Computed values

| formula | symmetry | system | theory | remark | result |
|---|---|---|---|---|---|
| V$_5$Ge | Cmmm | - | AM05 | - | average DOS within approximately ±0.2 eV of the Fermi level 0.910 states/eV per atom |
| ordered GaTe$_{0.5}$Se$_{0.5}$ | P4mm | - | HSE06 | - | average DOS within approximately ±0.2 eV of the Fermi level 0.316 states/eV per atom; ⟨v$_F$⟩ 10.06 10⁵ m/s; Voigt–Reuss–Hill shear modulus 24.83 GPa; Young's modulus (Voigt–Reuss–Hill average) 63.42 GPa; elastic stiffness c11 126.0 GPa; elastic stiffness c12 38.36 GPa |
| Ti$_2$Rh | I4/mmm | - | rMS-RPBEl | - | average DOS within approximately ±0.2 eV of the Fermi level 0.442 states/eV per atom; ⟨v$_F$⟩ 4.196 10⁵ m/s |
| SrMgAg$_2$In$_2$ | P$\bar{3}$m1 | [1$\bar{1}$00], [0001] shear strain component = +4.5% | LDA (VWN) | - | average DOS within approximately ±0.2 eV of the Fermi level 0.430 states/eV per atom |
| BaAu | P63/mmc | on the lattice of BaIr | LDA | - | average DOS within approximately ±0.2 eV of the Fermi level 0.760 states/eV per atom; ⟨v$_F$⟩ 4.241 10⁵ m/s |
| PdAg$_2$Sn$_4$ | R$\bar{3}$m | - | r2SCAN | - | average DOS within approximately ±0.2 eV of the Fermi level 0.423 states/eV per atom |
| discandium carbide | P$\bar{3}$m1 | (0001) biaxial strain, ε = +1% | r2SCAN | - | average DOS within approximately ±0.2 eV of the Fermi level 0.811 states/eV per atom; ⟨v$_F$⟩ 2.174 10⁵ m/s; strain energy E$_s$ 2.850 meV/atom; direction-averaged in-plane stress σ$_{ip}$ (positive for tension) 2.441 GPa |
| TaRhCu$_4$ | F$\bar{4}$3m | - | TM | - | average DOS within approximately ±0.2 eV of the Fermi level 0.322 states/eV per atom |
| AgCu$_2$SiS$_4$ | I$\bar{4}$2m | - | LDA | - | average DOS within approximately ±0.2 eV of the Fermi level 0.684 states/eV per atom |
| Ir$_2$NiAu$_2$ | R$\bar{3}$m | with the lattice vectors of Ir$_2$Cu$_2$Ni | r2SCAN+rVV10 | - | average DOS within approximately ±0.2 eV of the Fermi level 0.778 states/eV per atom |
| ZrCu$_3$S$_4$ | P$\bar{4}$3m | - | PBEsol | doubtful: the average over energy may be far from the value at the Fermi level itself, and can even change the other way | average DOS within approximately ±0.2 eV of the Fermi level 0.976 states/eV per atom |
| Ba2Bi3 | Immm | -2% biaxial strain in the (001) plane | HSE06 | - | average DOS within approximately ±0.2 eV of the Fermi level 0.330 states/eV per atom; strain energy E$_s$ 8.778 meV/atom; direction-averaged in-plane stress σ$_{ip}$ (positive for tension) -1.898 GPa |
| Ta2Ti3C2N3 | P-6m2 | - | HSE06 | - | average DOS within approximately ±0.2 eV of the Fermi level 0.195 states/eV per atom; spin polarisation in the vicinity of the Fermi level -23.09 %; maximum site-projected spin moment 0.631 Bohr magnetons |
| Au$_2$AgZn | P4/mmm | at 9 GPa | HISS | - | average DOS within approximately ±0.2 eV of the Fermi level 0.222 states/eV per atom; ⟨v$_F$⟩ 12.97 10⁵ m/s |
| YCo$_2$P$_2$ | I4/mmm | (100) biaxial strain, ε = -1.6% | vdW-DF-cx | - | average DOS within approximately ±0.2 eV of the Fermi level 0.492 states/eV per atom; spin polarisation in the vicinity of the Fermi level -11.56 %; maximum site-projected spin moment 0.618 Bohr magnetons |
| VNbW2C2 | Pm | on the lattice of TaNbW2C2 | HSE06 | - | average DOS within approximately ±0.2 eV of the Fermi level 0.376 states/eV per atom |